## tetragonal Al₃Hf₁₂Ti (space group P4/mmm, tetragonal), neutral missing Hf atom (site 5 of 5), 32-atom simulation cell
PBEsol results
mean density of states in a window of roughly ±0.4 eV centred on E_F: 1.008 states/eV per atom